[r2SCAN+rVV10 with HSE06 band edges] RuO2(110) contact to monolayer PtS2 (remark: this method failed a lab check: a barrier's change between two contacts, against spectra): electron Schottky barrier = 1.32 eV, hole Schottky barrier = 1.33 eV
[a dielectric-dependent hybrid + spin-orbit coupling] PbZrxTi1−xO3 (x = 0.5)/SrSnO3, pseudomorphic on Sr0.5Pb0.5HfO3(001): valence band lineup (first layer measured from the second layer) = 1.43 eV, computed Eg(first layer) = 3.14 eV, computed Eg(second layer) = 4.06 eV
[DFT-r2SCAN] orthorhombic KY3ThCoNi2C9 [Pmn2_1, orthorhombic]: volume = 14.5 A^3/atom
[r2SCAN+rVV10] Ti5Se4(100) (I4/m)/AlN(11-20) (P6_3mc) interface (remark: this method failed a lab check: work of separation): work of separation W_sep = 0.389 J m⁻²
[DFT-r2SCAN] hexagonal Sc2B2O [P6_3/mmc, hexagonal]: computed E_gap = 0.00 eV
[r2SCAN+rVV10] ScNi2(100) (Fd-3m)/HfO2(100) (Pca2_1) interface (remark: this method failed a lab check: work of separation): work of separation W_sep = 2.54 J m⁻²
[r2SCAN+rVV10 with HSE06 band edges] CaO2H2(0001) (P-3m1)/SrF2(111) (Fm-3m) heterojunction: valence band lineup (film measured from the substrate) = 2.43 eV, conduction band lineup (film measured from the substrate) = -0.501 eV
[a dielectric-dependent hybrid + spin-orbit coupling] KNbO3/BaxCa1−xTiO3 (x = 0.5), pseudomorphic on KNbO3(001) (remark: this method failed a lab check: barrier for electrons): conduction band lineup (second layer measured from the first layer) = 0.515 eV
[r2SCAN+rVV10 with HSE06 band edges] LiBr(100) (Fm-3m)/CaZn2P2(10-11) (P-3m1) heterojunction: valence band lineup (film measured from the substrate) = -2.87 eV, conduction band lineup (film measured from the substrate) = 1.76 eV
[r2SCAN with HSE06 band edges] SiGe(001) contacted by Ta2Si: electron Schottky barrier = 0.577 eV, hole Schottky barrier = 0.457 eV
[r2SCAN+rVV10 with HSE06 band edges] P2/c GdTaO4(001) on P-4m2 AlInP2(112) [zincblende (110)] (remark: 4f levels left out): valence band lineup (film measured from the substrate) = -3.23 eV, conduction band lineup (film measured from the substrate) = 0.187 eV
[r2SCAN+rVV10 with HSE06 band edges] AgInSe2(110) (I-42d)/InP(110) (F-43m) heterojunction: valence band lineup (film measured from the substrate) = -0.0279 eV, conduction band lineup (film measured from the substrate) = -0.527 eV
[r2SCAN+rVV10] Ta2N(10-10) (P-31m)/ZrO2(100) (P4_2/nmc) interface, coincidence cell 2: minimum atom–atom distance between film and substrate = 1.95 Å, interface dipole = 1.38 eV
[r2SCAN+rVV10] SnO2(100) (P4_2/mnm)/SrTe(100) (Fm-3m) interface: work of separation W_sep = 1.04 J m⁻², minimum atom–atom distance between film and substrate = 2.36 Å, interface dipole = 1.99 eV
[r2SCAN+rVV10 with HSE06 band edges] bilayer with WTeS on top of MoSeS (remark: this method failed a lab check: barrier for holes): valence band lineup (bottom layer measured from the top layer) = -0.255 eV
[r2SCAN+rVV10 with HSE06 band edges] CdS(110) (F-43m)/CoAl2O4(110) (Fd-3m) heterojunction: valence band lineup (film measured from the substrate) = 0.274 eV, conduction band lineup (film measured from the substrate) = -2.70 eV